First-principles data

formula; case; method; remark; result
bare ruthenium(0001); "reaction Ru(EtCp)(NC4H4) → Ru(EtCp)* + NC4H4* (Ru(EtCp)(NC4H4) = (ethylcyclopentadienyl)(pyrrolyl)ruthenium) at a full inhibitor layer of acetylacetone (enol) (bound by Hacac → C5H7O2* + ½ H2; 2.5 per nm²), at a gas pressure of 10 Pa, in a 1.57 nm² simulation cell"; transition-state theory on optB88-vdW//r2SCAN+rVV10; "not checked against measurements; an unconfirmed saddle; the inhibitors move aside, over an unknown barrier; the product can fall back, so it assumes a further step that takes 1 s; the top may be a constrained point on the way into the layer; with estimated vibrations"; "base-10 logarithm of the per-site net rate in s⁻¹ at 150 °C, assuming no competing reactions -23.2; base-10 logarithm of the per-site net rate in s⁻¹ at 250 °C, assuming no competing reactions -21.3; base-10 logarithm of the per-site net rate in s⁻¹ at 350 °C, assuming no competing reactions -20.0"
amorphous Al2O3 with 7.2 OH per nm²; reaction O-H* + SiMe2(C2H4CF3)(NMe2) → O-SiMe2(C2H4CF3)* + HNMe2 (SiMe2(C2H4CF3)(NMe2) = (dimethylamino)dimethyl(3,3,3-trifluoropropyl)silane), 1.11 nm² cell, gas at 10 Pa; transition-state theory on HSE06-D3(BJ)//r2SCAN+rVV10; "r2SCAN+rVV10 missed its lab check on sticking probabilities; a higher saddle may lie on the way; one patch of a glass that a learned potential made; the saddle covers only part of the step; the slab has a lower form"; "base-10 logarithm of the per-site net rate in s⁻¹ at 150 °C, assuming no competing reactions -1.0; base-10 logarithm of the per-site net rate in s⁻¹ at 250 °C, assuming no competing reactions -1.9; base-10 logarithm of the per-site net rate in s⁻¹ at 350 °C, assuming no competing reactions -2.4; base-10 logarithm of the per-site net rate in s⁻¹ at 450 °C, assuming no competing reactions -2.9"
4H-SiC(0001):H (one Si–H bond per topmost Si); reaction Si-H* + MoO2Cl2 → Si-(MoO2Cl2·H)*, at a gas pressure of 10 Pa, in a 0.98 nm² simulation cell; transition-state theory on rev-vdW-DF2//r2SCAN+rVV10; "this method missed its lab check on sticking probabilities; on the hexagonally stacked one of this polytype's two terraces; the product can fall back, so it assumes a further step that takes 1 s"; "base-10 logarithm of the per-site net rate in s⁻¹ at 150 °C, assuming no competing reactions -11.5; base-10 logarithm of the per-site net rate in s⁻¹ at 250 °C, assuming no competing reactions -9.5; base-10 logarithm of the per-site net rate in s⁻¹ at 350 °C, assuming no competing reactions -9.1; base-10 logarithm of the per-site net rate in s⁻¹ at 450 °C, assuming no competing reactions -9.6"
Cu2O(100) with 5.6 bridging OH/nm² (model of native copper oxide); reaction HfCl4 → HfCl3* + Cl* (with one of the surface's OH pulled off it and onto the Hf), at a gas pressure of 10 Pa, in a 1.43 nm² simulation cell; transition-state theory on r2SCAN+rVV10; "this method missed its lab check on sticking probabilities; a lower path may exist; the product can fall back, so it assumes a further step that takes 1 s"; "base-10 logarithm of the per-site net rate in s⁻¹ at 150 °C, assuming no competing reactions 3.2; base-10 logarithm of the per-site net rate in s⁻¹ at 250 °C, assuming no competing reactions 2.7; base-10 logarithm of the per-site net rate in s⁻¹ at 350 °C, assuming no competing reactions 2.4; base-10 logarithm of the per-site net rate in s⁻¹ at 450 °C, assuming no competing reactions 1.0"
bare molybdenum(110); "reaction Ru(EtCp)2 → C14H17Ru* + H* (by C-H scission; Ru(EtCp)2 = bis(ethylcyclopentadienyl)ruthenium), at a gas pressure of 10 Pa, in a 1.12 nm² simulation cell"; transition-state theory on r2SCAN+rVV10; "this method missed its lab check on sticking probabilities; crowded by its periodic images; the adsorbed molecule has a nearly broken bond"; "base-10 logarithm of the per-site net rate in s⁻¹ at 150 °C, assuming no competing reactions 4.2; base-10 logarithm of the per-site net rate in s⁻¹ at 250 °C, assuming no competing reactions 4.1; base-10 logarithm of the per-site net rate in s⁻¹ at 350 °C, assuming no competing reactions 4.1; base-10 logarithm of the per-site net rate in s⁻¹ at 450 °C, assuming no competing reactions 4.1"
bare tungsten(110); "reaction OctPO3H2 → C8H18O3P* + H* (by O-H scission; OctPO3H2 = octylphosphonic acid), at a gas pressure of 10 Pa, in a 1.48 nm² simulation cell"; transition-state theory on optB88-vdW//r2SCAN+rVV10; "r2SCAN+rVV10 missed its lab check on sticking probabilities; crowded by its periodic images"; "base-10 logarithm of the per-site net rate in s⁻¹ at 150 °C, assuming no competing reactions 4.3; base-10 logarithm of the per-site net rate in s⁻¹ at 250 °C, assuming no competing reactions 4.2; base-10 logarithm of the per-site net rate in s⁻¹ at 350 °C, assuming no competing reactions 4.2; base-10 logarithm of the per-site net rate in s⁻¹ at 450 °C, assuming no competing reactions 4.1"
amorphous SiO2 with 4.1 OH per nm²; "reaction Ru(C6H6)(chd) → Ru(C6H6)* + chd (Ru(C6H6)(chd) = (benzene)(1,3-cyclohexadiene)ruthenium) at a full inhibitor layer of (dimethylamino)trimethylsilane (bound by SiMe3(NMe2) + H* → SiC3H9* + C2H7N; 2.8 per nm²), less one molecule per cell,, 1.45 nm² cell, gas at 10 Pa"; transition-state theory on rev-vdW-DF2//r2SCAN+rVV10; "not checked against measurements; no saddle was found; one patch of a glass that a learned potential made; the products lie above the transition state; the slab has a lower form; with estimated vibrations"; "base-10 logarithm of the per-site net rate in s⁻¹ at 150 °C, assuming no competing reactions -32.3; base-10 logarithm of the per-site net rate in s⁻¹ at 250 °C, assuming no competing reactions -25.4; base-10 logarithm of the per-site net rate in s⁻¹ at 350 °C, assuming no competing reactions -20.7"
Si(100)-(2×1) with two H per dimer, one on each dimer atom; "reaction Si-H* + Hf(NMe2)4 → Si-NMe2* + HfH(NMe2)3 (Hf(NMe2)4 = tetrakis(dimethylamido)hafnium) at a full inhibitor layer of butylphosphonic acid (bound by BuPO3H2 + H* → PC4H10O3* + H2; 5.1 per nm²), less one molecule per cell,, at a gas pressure of 10 Pa, in a 1.18 nm² simulation cell"; transition-state theory on HSE06-D3(BJ)//r2SCAN+rVV10; "not checked against measurements; a structure isn't fully relaxed; a surface atom is drawn up, over an unknown barrier; from a constrained structure, not a true saddle; other bonds change too; the final products' energy is unknown; with estimated vibrations"; "base-10 logarithm of the per-site net rate in s⁻¹ at 150 °C, assuming no competing reactions -56.1; base-10 logarithm of the per-site net rate in s⁻¹ at 250 °C, assuming no competing reactions -46.5; base-10 logarithm of the per-site net rate in s⁻¹ at 350 °C, assuming no competing reactions -40.0"
amorphous Ta2O5 surface with an OH density of 4.7 nm⁻²; "reaction O-H* + Ru(EtCp)2 → O-Ru(EtCp)* + EtCpH (Ru(EtCp)2 = bis(ethylcyclopentadienyl)ruthenium) at a full inhibitor layer of (dimethylamino)trimethylsilane (bound by SiMe3(NMe2) + H* → SiC3H9* + C2H7N; 3.9 per nm²), less one molecule per cell,, at a gas pressure of 10 Pa, in a 1.27 nm² simulation cell"; transition-state theory on rev-vdW-DF2//r2SCAN+rVV10; "not checked against measurements; crowded by its periodic images; one patch of a glass that a learned potential made; the slab has a lower form; with estimated vibrations"; "base-10 logarithm of the per-site net rate in s⁻¹ at 150 °C, assuming no competing reactions -26.0; base-10 logarithm of the per-site net rate in s⁻¹ at 250 °C, assuming no competing reactions -21.5; base-10 logarithm of the per-site net rate in s⁻¹ at 350 °C, assuming no competing reactions -18.4"
bare copper(111); reaction Hf(NO3)4 → HfN4O12* (with its ring open), at a gas pressure of 10 Pa, in a 0.88 nm² simulation cell; transition-state theory on r2SCAN+rVV10; "this method missed its lab check on sticking probabilities; an upper limit; no saddle was found; the adsorbed molecule has a nearly broken bond"; "base-10 logarithm of the per-site net rate in s⁻¹ at 150 °C, assuming no competing reactions 4.1; base-10 logarithm of the per-site net rate in s⁻¹ at 250 °C, assuming no competing reactions 4.0; base-10 logarithm of the per-site net rate in s⁻¹ at 350 °C, assuming no competing reactions 4.0; base-10 logarithm of the per-site net rate in s⁻¹ at 450 °C, assuming no competing reactions 4.0"
bare TiN(100); "reaction MoOCl4 → MoOCl3* + Cl* at a full inhibitor layer of bis(dimethylamino)dimethylsilane (bound by SiMe2(NMe2)2 → SiC4H12N* + C2H6N*; 1.1 per nm²), 1.78 nm² cell, gas at 10 Pa"; transition-state theory on optB88-vdW//r2SCAN+rVV10; "not checked against measurements; the product can fall back, so it assumes a further step that takes 1 s; with estimated vibrations"; "base-10 logarithm of the per-site net rate in s⁻¹ at 250 °C, assuming no competing reactions -7.7; base-10 logarithm of the per-site net rate in s⁻¹ at 400 °C, assuming no competing reactions -5.9; base-10 logarithm of the per-site net rate in s⁻¹ at 550 °C, assuming no competing reactions -4.7"
amorphous HfO2 surface with an OH density of 6.7 nm⁻²; "reaction C4H10N* + H2O → BuNH2 + OH* at a full inhibitor layer of butylamine (bound by BuNH2 + OH* → C4H10N* + H2O; 4.2 per nm²), at a gas pressure of 10 Pa, in a 1.19 nm² simulation cell"; transition-state theory on rev-vdW-DF2//r2SCAN+rVV10; "r2SCAN+rVV10 missed its lab check on layers' densities and losses; a higher saddle may lie on the way; a lower path may exist; an unconfirmed saddle; one patch of a glass that a learned potential made; with estimated vibrations"; "base-10 logarithm of the per-site net rate in s⁻¹ at 150 °C, assuming no competing reactions -0.4; base-10 logarithm of the per-site net rate in s⁻¹ at 250 °C, assuming no competing reactions 0.2; base-10 logarithm of the per-site net rate in s⁻¹ at 350 °C, assuming no competing reactions 0.8; base-10 logarithm of the per-site net rate in s⁻¹ at 450 °C, assuming no competing reactions 1.1"
amorphous Si3N4 with 4.3 NH2 and 4.3 NH per nm², carrying the product of Ru(chd)(CO)3 → Ru(chd)(CO)2* + CO; reaction Ru(chd)(CO)2* + H2 → RuH(CO)2(chd·H)* (and then RuC8H10O2 leaves to the gas), at a gas pressure of 10 Pa, in a 1.16 nm² simulation cell; transition-state theory on HSE06-D3(BJ)//r2SCAN+rVV10; "not checked against measurements; an upper limit; its edge-sharing tetrahedra may be unusually reactive; one patch of a glass that a learned potential made; the slab has a lower form"; "base-10 logarithm of the per-site net rate in s⁻¹ at 150 °C, assuming no competing reactions -4.9; base-10 logarithm of the per-site net rate in s⁻¹ at 250 °C, assuming no competing reactions -3.3; base-10 logarithm of the per-site net rate in s⁻¹ at 350 °C, assuming no competing reactions -2.1; base-10 logarithm of the per-site net rate in s⁻¹ at 450 °C, assuming no competing reactions -1.3"
hydroxylated monoclinic ZrO2(-111), with 4.5 bridging OH per nm²; "reaction [C2H3O2]* + Ru(tmm)(CO)3 → [C2H3O2]Ru(tmm)(CO)2* + CO (Ru(tmm)(CO)3 = tricarbonyl(trimethylenemethane)ruthenium) at a full inhibitor layer of acetic acid (bound by AcOH + OH* → C2H3O2* + H2O; 4.5 per nm²), 1.33 nm² cell, gas at 10 Pa"; transition-state theory on rev-vdW-DF2//r2SCAN+rVV10; "not checked against measurements; with estimated vibrations"; "base-10 logarithm of the per-site net rate in s⁻¹ at 150 °C, assuming no competing reactions -19.8; base-10 logarithm of the per-site net rate in s⁻¹ at 250 °C, assuming no competing reactions -16.2; base-10 logarithm of the per-site net rate in s⁻¹ at 350 °C, assuming no competing reactions -13.7"
wurtzite CoO(0001) with 5.7 bridging OH per nm² (a model of native cobalt oxide); "reaction [C2H3O2]* + Hf(NMe2)4 → NMe2* + [C2H3O2]Hf(NMe2)3* (Hf(NMe2)4 = tetrakis(dimethylamido)hafnium) at a full inhibitor layer of acetic acid (bound by AcOH + OH* → C2H3O2* + H2O; 5.7 per nm²), less one molecule per cell,, at a gas pressure of 10 Pa, in a 1.40 nm² simulation cell"; transition-state theory on rev-vdW-DF2//r2SCAN+rVV10; "not checked against measurements; from a constrained structure, not a true saddle; other bonds change too; the product can fall back, so it assumes a further step that takes 1 s; the top may be a constrained point on the way into the layer; this method nearly closes the oxide's gap; with estimated vibrations"; "base-10 logarithm of the per-site net rate in s⁻¹ at 150 °C, assuming no competing reactions -30.8; base-10 logarithm of the per-site net rate in s⁻¹ at 250 °C, assuming no competing reactions -26.3; base-10 logarithm of the per-site net rate in s⁻¹ at 350 °C, assuming no competing reactions -23.4"
model native oxide of W: a-WO3, 4.1 OH nm⁻²; reaction O-H* + HfCp2Me2 → O-Hf(C5H5)Me2* + CpH (HfCp2Me2 = bis(cyclopentadienyl)dimethylhafnium), at a gas pressure of 10 Pa, in a 1.46 nm² simulation cell; transition-state theory on HSE06-D3(BJ)//r2SCAN+rVV10; "r2SCAN+rVV10 missed its lab check on sticking probabilities; a higher saddle may lie on the way; an unconfirmed saddle; one patch of a glass that a learned potential made; with estimated vibrations"; "base-10 logarithm of the per-site net rate in s⁻¹ at 150 °C, assuming no competing reactions -4.2; base-10 logarithm of the per-site net rate in s⁻¹ at 250 °C, assuming no competing reactions -3.8; base-10 logarithm of the per-site net rate in s⁻¹ at 350 °C, assuming no competing reactions -3.5; base-10 logarithm of the per-site net rate in s⁻¹ at 450 °C, assuming no competing reactions -3.3"